## orthorhombic HfO<sub>2</sub> (Pca2<sub>1</sub>, No. 29), vacancy–yttrium defect pair (V<sub>O</sub>–Y<sub>Hf</sub>), charge 0, spin 1/2, on the O site with 3 Hf at a mean 2.10 Å, about C1 symmetry, nucleus: O with 4 Hf at 2.09 to 2.33 Å, 2.2 Å from the atom with the most spin
r²SCAN on HSE06 geometries results
remark: the electron may be partly the host's own
Voronoi spin population of the atom: 0.074 electrons

## bare InP(110), F atom (bonded to P of the surface) of reacted ClF3 (split into Cl (on In and P), 2 × F (on In) and F (on P)), coverage 0.68 per nm²
HSE06 ΔSCF on r²SCAN+rVV10 geometries results
remark: not checked against measurements; other products may be lower
F 1s chemical shift referenced to gas-phase ClF<sub>3</sub>, mean of 3 F bonded to Cl: -1.98 eV